Computed values

## SnIn₅Sb₃Te (P1, #1)
r²SCAN+rVV10 results
second-order elastic constant C45: 0.0 GPa
second-order elastic constant C46: 0.0 GPa
second-order elastic constant C56: -0.1 GPa